DFT results

3C-SiC (space group F-43m), Mo on Si's site, 3C polytype, charge +1, spin 1/2, about D2d symmetry, nucleus: C with 4 Si at 1.88 to 1.89 Å, 3.63 Å from the atom with the most spin, mean of 4 alike by HSE06 -> ¹³C hyperfine A-tensor eigenvalue closest to zero -0.29 MHz, A(¹³C) principal value (second largest in magnitude) -0.94 MHz, largest-magnitude principal value of the ¹³C hyperfine tensor -1.10 MHz, core-polarization contribution to the ¹³C isotropic hyperfine coupling constant 0.10 MHz
C (space group Fd-3m), Si on C's site next to interstitial C, charge +1, spin 1/2, about Cs symmetry, nucleus: C with 4 C at 1.48 to 1.58 Å, 2.18 Å from the atom with the most spin, mean of 2 alike by HSE06 -> ¹³C hyperfine A-tensor eigenvalue closest to zero 24.4 MHz, A(¹³C) principal value (second largest in magnitude) 24.9 MHz, largest-magnitude principal value of the ¹³C hyperfine tensor 32.3 MHz, core-polarization contribution to the ¹³C isotropic hyperfine coupling constant -1.35 MHz